DFT results

crystal & space group & functional & compression modulus [GPa] \\
\hline
rhombohedral Ni$_{2}$PdPt & R3m, no. 160 & EAM (force field) & 187 \\